formula  space group  case  method  remark  result
Ge2S5Sc2  -  freestanding sheet  HSEsol  -  theoretical smallest direct gap 1.456 eV
ordered MnSe0.5Te0.5  P-6m2  biaxial ε_∥ = -2.4%, (0001) plane  DFT-PBEsol  -  largest spin moment on one atom 3.907 μB
F2MoNiO3  Cmcm  -  PBE+U  -  largest spin moment on one atom 1.840 μB
B2 CoGa  Pm-3m  -1.6% strain applied along the [111] axis  DFT-PBE  without LO-TO splitting  highest zone-center phonon frequency 251 cm⁻¹
ordered GeS0.25Se0.75  Cc  -  DFT-PBE  -  mean electron effective mass 0.24 electron masses
Zn2AsF  R3m  at 2 GPa  DFT-PBE  -  volume 16.7 Å³ per atom
Cr2LaLiO6  Pmc21  -  PBE+U  -  formation energy -2.52 eV per atom
TiMoIr4  F-43m  -  PET-OMat-S (machine-learned potential)  -  lowest optical phonon at the zone centre (negative if imaginary) -106.7 cm⁻¹